crystal  symmetry  case  theory  r2SCAN E$_{ads}$(H$_2$, molecular) [eV]
Ga38As33  P31m  (10-10) surface  r²SCAN  -0.08
GaCu$_6$Ni$_5$  P6$_3$, hexagonal  (0001) surface plane  r²SCAN  -0.21
Au$_6$NiLi  Fm-3m, cubic  (111) surface plane  r²SCAN  -0.43
Ti3MoC4  Cmmm  (201) surface  r²SCAN  -0.15
Sr$_3$SiO$_5$  P4/ncc, tetragonal  (100) surface plane  r²SCAN  -0.14
SrZrP$_2$O$_8$  P-1, triclinic  (001) surface plane  r²SCAN  -0.11
La$_2$O$_3$  P4$_2$/nmc, tetragonal  (101) surface plane  r²SCAN  -0.10
W$_3$Te$_3$Se  R-3, rhombohedral  (10-11) surface plane  r²SCAN  -0.51
KLiBaGeO4  I-4  (100) surface  r²SCAN  -0.09
Ba13In14OSe12  Cm  (010) surface  r²SCAN  -0.09
Sc$_2$BiO$_2$  I4/mmm, tetragonal  (001) surface plane  r²SCAN  -0.09
Cr$_3$Al$_2$CuS$_8$  R3m, rhombohedral  (11-20) surface plane  r²SCAN  -0.18